DFT results

Calculations on intermetallic Co3FePdNi3 (P4mm) with r2SCAN (remark: doubtful: the cell isn't fully relaxed) yield a ΔHf of 0.00 eV atom⁻¹.
With SOGGA, we obtain for ZrTaS2Te2 (P3m1) (under uniaxial strain of -3.6% in the [1-100] direction) a density of states within about 0.2 eV of the Fermi energy of 0.579 states/eV per atom.
With LDA, we obtain for Ag2ZnSi2 (C2/m) an elastic Debye temperature θD of 276.9 K.
Calculations on Ga6AlN2As5 (Cm) with HSE06 yield a calculated minimum direct energy gap of 0.886 eV.
Calculations on DyRu2Si2 (I4/mmm) with r2SCAN yield a ΔHf of -0.93 eV atom⁻¹.
Calculations on potassium gadolinium telluride (KGdTe2) (R-3m) (under uniaxial strain of +1% in the [1-100] direction) with SevenNet-0 (machine-learned potential) yield an E_strain of 0.360 meV per atom and an applied uniaxial stress (σ > 0 for tension) of 0.319 GPa.
Calculations on ordered Mg0.4Cd0.6S (I-4m2) with PBEsol+D3(BJ) yield a calculated minimum direct energy gap of 2.014 eV.
With PET-OMat-S (machine-learned potential), we obtain for intermetallic Ta2V4FeIr (Pm) (under uniaxial strain of +1% in the [010] direction) an E_strain of 1.339 meV per atom and an applied uniaxial stress (σ > 0 for tension) of 2.973 GPa.
Calculations on As2WTe3 (P-3m1) with rev-vdW-DF2 yield a mean atomic volume of 24.7 Å³/atom.
With r²SCAN+SOC, we obtain for intermetallic Pt4Cd3Al (I4/mmm) (in the unit cell of Pt4Zn3Al) a calculated bandgap energy of 0.00 eV.
Calculations on BaMgAg2Ta2O8 (P-3) with LDA (remark: doubtful: it includes the strain energy of another functional's geometry) yield a ΔHf of -2.56 eV atom⁻¹.
Calculations on Bi3AlO (Pm-3m) with PBEsol yield a mean atomic volume of 23.5 Å³/atom.
Calculations on CdSe (R-3m) with PET-OMat-S+D3(BJ) (machine-learned potential) yield a bulk modulus B0 of 27 GPa. Experimentally, CdSe (P63mc) has a bulk modulus of 55 GPa.
Calculations on zinc manganese tin oxide (ZnMn2SnO6) (R3) (FM ordering) with PBEsol (remark: without LO-TO splitting) yield a maximum zone-center phonon frequency (no LO-TO splitting) of 575 1/cm.
With PBEsol, we obtain for Al2TeO6 (P-31m) (-3% biaxial strain in the (11-20) plane) an electron band mass of 0.35 m₀.
With HSE06, we obtain for intermetallic Ru3Ga (Pm-3m) (remark: doubtful: it includes the strain energy of another functional's geometry) a ΔHf of 0.16 eV atom⁻¹.
Calculations on MgHg4SSe4 (R3m) with mBEEF (remark: doubtful: it includes the strain energy of another functional's geometry) yield a ΔHf of -0.43 eV atom⁻¹.
With r2SCAN, we obtain for intermetallic AgAuSn (F-43m) a reflectance at 589 nm of 75.24 %, a n at 589 nm of 0.931, a k at 589 nm of 3.364 and a k at 193 nm of 1.561.
Calculations on LaIrSbO6 (P312) (in the unit cell of LaTaSbO6) with r2SCAN yield a calculated bandgap energy of 0.00 eV.
With LDA, we obtain for chromium copper telluride (CrCu3Te4) (P-43m) (remark: doubtful: it includes the strain energy of another functional's geometry) a ΔHf of -0.04 eV atom⁻¹.
With r2SCAN, we obtain for W2VO6 (P42/mnm) a density of states within about 0.4 eV of the Fermi energy of 0.304 states/eV per atom, a spin polarisation of the electronic states near the Fermi level of 43.30 %, an isotropic shear modulus μ (Hill approximation) of 127.6 GPa, a Hill Young's modulus EH of 330.2 GPa, a C11 of 383.1 GPa and a C12 of 267.8 GPa.
With r2SCAN, we obtain for CsNa2AsSe4 (I-42m) a ΔHf of -0.89 eV atom⁻¹.
With r2SCAN, we obtain for Sr3Ga3Ge2NbO14 (P321) a ΔHf of -2.59 eV atom⁻¹.
With HSE06, we obtain for In8AlGaP6Sb4 (C2) a unit-cell parameter a of 6.071 Å, a unit-cell edge length b of 30.40 Å, a c of 6.071 Å, a theoretical density of 5.005 g/cm3, a mean nearest-neighbour (NN) spacing of 2.600 Å and a lattice parameter β (conventional cell) of 90.30 °.